Simulation summary

| Compound | Symmetry | System | Functional | Result |
|---|---|---|---|---|
| Cu | - | 600 K | DFT-r2SCAN | cubic force at classical thermal amplitudes (% of harmonic) 27; Γ_4ph as a percentage of Γ_total for heat-carrying phonons 28; off-diagonal contribution to lattice thermal conductivity in percent 2 |
| TiW7 | Im-3m | at 300 K | DFT-r2SCAN | cubic force at classical thermal amplitudes (% of harmonic) 7; Γ_4ph as a percentage of Γ_total for heat-carrying phonons 5 |